At the rev-vdW-DF2 level, decomposition of adsorbed Co(PF₃)₄ to adsorbed Co(PF₃)₃ and adsorbed PF₃ on Co/Si-terminated CoSi₂(110) shows a Co–P distance in the transition state, breaking bond of 2.22 Å, a ν_imag of the transition state (magnitude, slab frozen) of 52 1/cm, a total net Bader charge of the adsorbed species in the TS geometry of -0.54 e and a ZPVE correction to the forward barrier height of 0.00 eV.